{"compound": "V5O9", "space_group": "P1", "method": "r²SCAN+U shifted to the HSE06 gap", "calculated E_onset − E_g [eV]": 0.08, "direct absorption onset at α = 10 μm⁻¹ [eV]": 1.70, "direct absorption coefficient at 589 nm [per μm]": 29, "theoretical maximum power conversion efficiency of a 0.5 μm thick solar cell from direct absorption [%]": 30.1}
{"compound": "Yb3AgO6", "space_group": "P-1", "method": "r²SCAN shifted to the HSE06 gap", "calculated E_onset − E_g [eV]": 0.00, "direct absorption onset at α = 10 μm⁻¹ [eV]": 2.70, "direct absorption coefficient at 589 nm [per μm]": 0.00, "theoretical maximum power conversion efficiency of a 0.5 μm thick solar cell from direct absorption [%]": 18.7}
{"compound": "Li4Dy3HoTe8", "space_group": "R-3m", "method": "r²SCAN+rVV10 shifted to the HSE06 gap", "remark": "4f levels left out", "calculated E_onset − E_g [eV]": 1.26, "direct absorption onset at α = 10 μm⁻¹ [eV]": 2.87, "direct absorption coefficient at 589 nm [per μm]": 0.00, "theoretical maximum power conversion efficiency of a 0.5 μm thick solar cell from direct absorption [%]": 3.6}
{"compound": "rubidium tetrathiomolybdate", "space_group": "Pnma", "method": "r²SCAN+rVV10 shifted to the HSE06 gap", "calculated E_onset − E_g [eV]": 0.15, "direct absorption onset at α = 10 μm⁻¹ [eV]": 2.69, "direct absorption coefficient at 589 nm [per μm]": 0.00, "theoretical maximum power conversion efficiency of a 0.5 μm thick solar cell from direct absorption [%]": 13.2}
{"compound": "BaSrMgP2", "space_group": "Cmc21", "method": "r²SCAN+rVV10 shifted to the HSE06 gap", "calculated E_onset − E_g [eV]": 0.30, "direct absorption onset at α = 10 μm⁻¹ [eV]": 2.60, "direct absorption coefficient at 589 nm [per μm]": 1.8, "theoretical maximum power conversion efficiency of a 0.5 μm thick solar cell from direct absorption [%]": 19.1}
{"compound": "Cs2TlP", "space_group": "Imm2", "method": "r²SCAN+rVV10 shifted to the HSE06 gap", "calculated E_onset − E_g [eV]": 0.21, "direct absorption onset at α = 10 μm⁻¹ [eV]": 1.61, "direct absorption coefficient at 589 nm [per μm]": 13, "theoretical maximum power conversion efficiency of a 0.5 μm thick solar cell from direct absorption [%]": 23.9}
{"compound": "Tl2CaOsO6", "space_group": "C2/m", "method": "r²SCAN shifted to the HSE06 gap", "calculated E_onset − E_g [eV]": 1.48, "direct absorption onset at α = 10 μm⁻¹ [eV]": 2.00, "direct absorption coefficient at 589 nm [per μm]": 26, "theoretical maximum power conversion efficiency of a 0.5 μm thick solar cell from direct absorption [%]": 2.1}
{"compound": "Na2Ga2Te3S", "space_group": "C2", "method": "r²SCAN+rVV10 shifted to the HSE06 gap", "calculated E_onset − E_g [eV]": 0.16, "direct absorption onset at α = 10 μm⁻¹ [eV]": 3.19, "direct absorption coefficient at 589 nm [per μm]": 0.00, "theoretical maximum power conversion efficiency of a 0.5 μm thick solar cell from direct absorption [%]": 7.7}
{"compound": "NaCu2AsSe4", "space_group": "I-42m", "method": "r²SCAN shifted to the HSE06 gap", "calculated E_onset − E_g [eV]": 0.07, "direct absorption onset at α = 10 μm⁻¹ [eV]": 1.61, "direct absorption coefficient at 589 nm [per μm]": 52, "theoretical maximum power conversion efficiency of a 0.5 μm thick solar cell from direct absorption [%]": 30.7}
{"compound": "SrAl2B28", "space_group": "P1", "method": "r²SCAN shifted to the HSE06 gap", "calculated E_onset − E_g [eV]": 0.38, "direct absorption onset at α = 10 μm⁻¹ [eV]": 3.34, "direct absorption coefficient at 589 nm [per μm]": 4.1, "theoretical maximum power conversion efficiency of a 0.5 μm thick solar cell from direct absorption [%]": 22.2}
{"compound": "Ba3GaBi3", "space_group": "Cmce", "method": "r²SCAN+rVV10 shifted to the HSE06 gap", "calculated E_onset − E_g [eV]": 0.39, "direct absorption onset at α = 10 μm⁻¹ [eV]": 1.41, "direct absorption coefficient at 589 nm [per μm]": 30, "theoretical maximum power conversion efficiency of a 0.5 μm thick solar cell from direct absorption [%]": 8.7}
{"compound": "TlCuSc2S4", "space_group": "Cmcm", "method": "r²SCAN shifted to the HSE06 gap", "calculated E_onset − E_g [eV]": 0.56, "direct absorption onset at α = 10 μm⁻¹ [eV]": 2.82, "direct absorption coefficient at 589 nm [per μm]": 2.4, "theoretical maximum power conversion efficiency of a 0.5 μm thick solar cell from direct absorption [%]": 18.2}
{"compound": "La5Re2O12", "space_group": "C2/m", "method": "r²SCAN shifted to the HSE06 gap", "calculated E_onset − E_g [eV]": 0.11, "direct absorption onset at α = 10 μm⁻¹ [eV]": 1.25, "direct absorption coefficient at 589 nm [per μm]": 1.5, "theoretical maximum power conversion efficiency of a 0.5 μm thick solar cell from direct absorption [%]": 16.4}
{"compound": "Tl3CrSb2Se6", "space_group": "C2/m", "method": "r²SCAN+rVV10 shifted to the HSE06 gap", "calculated E_onset − E_g [eV]": 0.36, "direct absorption onset at α = 10 μm⁻¹ [eV]": 1.36, "direct absorption coefficient at 589 nm [per μm]": 32, "theoretical maximum power conversion efficiency of a 0.5 μm thick solar cell from direct absorption [%]": 14.8}
{"compound": "K3LiPtO4", "space_group": "C2/c", "method": "r²SCAN shifted to the HSE06 gap", "calculated E_onset − E_g [eV]": 0.00, "direct absorption onset at α = 10 μm⁻¹ [eV]": 1.80, "direct absorption coefficient at 589 nm [per μm]": 0.043, "theoretical maximum power conversion efficiency of a 0.5 μm thick solar cell from direct absorption [%]": 24.2}
{"compound": "RbAgCuBr6", "space_group": "Cm", "method": "r²SCAN+rVV10 shifted to the HSE06 gap", "calculated E_onset − E_g [eV]": 0.16, "direct absorption onset at α = 10 μm⁻¹ [eV]": 0.79, "direct absorption coefficient at 589 nm [per μm]": 38, "theoretical maximum power conversion efficiency of a 0.5 μm thick solar cell from direct absorption [%]": 18.1}